Calculated properties

r2SCAN meta-GGA predicts that InGe63 in P-43m (no spin) has a density of 5.29 g cm⁻³, a crystal binding energy relative to isolated atoms of 3.85 eV per atom and a DOS at the Fermi level of 0.085 per eV per atom.